r2SCAN run on α-Ga2O3 (R-3c) with Ti on 6.25% of the Ga sites (2.6×10²¹ cm⁻³), periodic array of neutral dopants, at the undoped r2SCAN lattice, site symmetry 1, no spin-orbit coupling (remark: not checked against measurements; another form is close in energy, and other methods may prefer it) finished: centroid of the lowest minority-spin Ti d-derived conduction-band level above the VBM = 5.38 eV, E_min(Ti d, minority spin, CB) − E_VBM = 5.29 eV, top of the lowest minority-spin Ti d level in the conduction band above the valence band edge = 5.67 eV, filling fraction of the lowest-lying minority-spin Ti d state in the conduction band = 0.0 %, Ti character of the lowest minority spin Ti d-derived conduction-band level = 82 %